GGA-PBEsol run on CdZnSeTe(010) (#9), thickness t = 12.9 Å finished: ionization energy = 5.41 eV